First-principles data

r²SCAN+U gives strontium lead nickel oxide (Sr₃PbNiO₆) (R3̄c, no. 167) a sizes of spin moments (with spin-orbit coupling, Ni) of 1.66 μB.